Simulation summary

Task: estimate the r2SCAN result for erbium vanadate [I4<sub>1</sub>/a].
Answer: depth of the hole polaron level 1.06 eV and E<sub>ST</sub> (hole) 0.28 eV

Q: What does r2SCAN give for CaY<sub>2</sub>S<sub>4</sub> [Pnma]?
A: The depth of the hole polaron level is 0.58 eV and the E<sub>ST</sub> (hole) is 0.02 eV.

Q: What does r2SCAN give for L-Mg<sub>2</sub>NF?
A: The depth of the hole polaron level is 1.25 eV and the E<sub>ST</sub> (hole) is 0.33 eV.

Q: What does r2SCAN+rVV10 give for CsBrO4 [I41/amd]?
A: The depth of the hole polaron level is 2.27 eV and the E<sub>ST</sub> (hole) is 0.847 eV.

Task: estimate the r2SCAN result for H-lanthanum orthoborate.
Answer: depth of the hole polaron level 1.86 eV, E<sub>ST</sub> (hole) 0.59 eV and STH level depth on oxygen 1.86 eV

Q: What does r2SCAN give for K<sub>4</sub>Bi<sub>2</sub>O<sub>5</sub> [P-1]?
A: The depth of the hole polaron level is 1.40 eV and the E<sub>ST</sub> (hole) is 0.589 eV.

Q: What does r2SCAN give for CuMg<sub>2</sub>AlS<sub>4</sub> [I-42m]?
A: The depth of the hole polaron level is 0.40 eV and the E<sub>ST</sub> (hole) is 0.17 eV.

Task: estimate the r2SCAN result for hafnium zirconate [P2<sub>1</sub>].
Answer: depth of the hole polaron level 1.62 eV and E<sub>ST</sub> (hole) 0.582 eV

Q: What does r2SCAN give for barium zinc oxide [P3<sub>1</sub>21]?
A: The depth of the hole polaron level is 0.78 eV and the E<sub>ST</sub> (hole) is 0.277 eV.

Task: estimate the r2SCAN result for monoclinic Bi<sub>2</sub>Te<sub>2</sub>O<sub>5</sub>(TeO<sub>3</sub>)<sub>2</sub>.
Answer: depth of the hole polaron level 1.55 eV and E<sub>ST</sub> (hole) 0.53 eV

Task: estimate the r2SCAN result for SrGaO(BO<sub>3</sub>) [Pnma].
Answer: depth of the hole polaron level 2.73 eV and E<sub>ST</sub> (hole) 1.022 eV

Q: What does r2SCAN give for silver lead diphosphate [P-1]?
A: The depth of the hole polaron level is 2.32 eV and the E<sub>ST</sub> (hole) is 1.00 eV.

Q: What does r2SCAN give for SbP<sub>3</sub>O<sub>9</sub> [Cc]?
A: The depth of the hole polaron level is 2.95 eV and the E<sub>ST</sub> (hole) is 1.337 eV.

Task: estimate the r2SCAN result for Ca<sub>3</sub>Al<sub>2</sub>Si<sub>3</sub>O<sub>12</sub> [Ia-3d].
Answer: depth of the hole polaron level 2.03 eV and E<sub>ST</sub> (hole) 0.77 eV

Task: estimate the r2SCAN result for ZrMoO<sub>5</sub> [C2/c].
Answer: depth of the hole polaron level 2.04 eV and E<sub>ST</sub> (hole) 0.70 eV

Task: estimate the r2SCAN result for Sc<sub>6</sub>MoO<sub>12</sub> [R-3].
Answer: depth of the hole polaron level 1.98 eV and E<sub>ST</sub> (hole) 0.68 eV

Q: What does r2SCAN give for KNaGeO3 [Pna21]?
A: The depth of the hole polaron level is 2.19 eV and the E<sub>ST</sub> (hole) is 0.94 eV.

Q: What does r2SCAN give for Mg<sub>6</sub>TiO<sub>8</sub> [Fm-3m]?
A: The depth of the hole polaron level is 1.94 eV and the E<sub>ST</sub> (hole) is 0.579 eV.

Q: What does r2SCAN give for Ba<sub>2</sub>Y<sub>2</sub>O<sub>5</sub> [C2/m]?
A: The depth of the hole polaron level is 1.47 eV and the E<sub>ST</sub> (hole) is 0.54 eV.

Q: What does r2SCAN give for Mg2InPN4 [Pmn21]?
A: The depth of the hole polaron level is 0.57 eV and the E<sub>ST</sub> (hole) is 0.11 eV.

Q: What does r2SCAN give for double perovskite Ba<sub>2</sub>ScTaO<sub>6</sub>?
A: The depth of the hole polaron level is 1.26 eV and the E<sub>ST</sub> (hole) is 0.332 eV.

Task: estimate the r2SCAN result for monoclinic LiYO2 [P21/c].
Answer: depth of the hole polaron level 1.72 eV, E<sub>ST</sub> (hole) 0.52 eV and STH level depth on oxygen 1.72 eV

Q: What does r2SCAN give for lithium indate [I4<sub>1</sub>/amd]?
A: The depth of the hole polaron level is 1.34 eV and the E<sub>ST</sub> (hole) is 0.25 eV.

Task: estimate the r2SCAN result for mullite-type Bi<sub>2</sub>Al<sub>4</sub>O<sub>9</sub>.
Answer: depth of the hole polaron level 1.73 eV and E<sub>ST</sub> (hole) 0.549 eV